Q: What does r2SCAN+D3(BJ) give for a neutral In vacancy (next to 12 Rh) in Rh7In3 (space group P-1) (30-atom cell, In-rich)?
A: The energy of formation is 3.70 eV.

Q: What does DFT-LDA give for a neutral N vacancy (next to 2 Al) in In2Al3N5 (space group C2, No. 5) (30-atom cell, from the pure elements) (remark: doubtful: it includes the strain energy of another functional's geometry)?
A: The energy of formation is 4.28 eV.

Q: What does BLYP give for a neutral Ge vacancy (site 3 of 4) in SnSi5C2Ge4 (space group P3m1, No. 156) (36-atom cell, from the pure elements) (remark: doubtful: it includes the strain energy of another functional's geometry)?
A: The energy of formation is 0.71 eV.

Task: estimate the PET-MAD-S 1.6 (machine-learned potential) result for neutral interstitial Cd in CdHg5STe5 (space group Cm, No. 8) (36-atom cell, from the pure elements) (remark: doubtful: a label or description may not fit the structure that was computed).
Answer: energy of formation 0.53 eV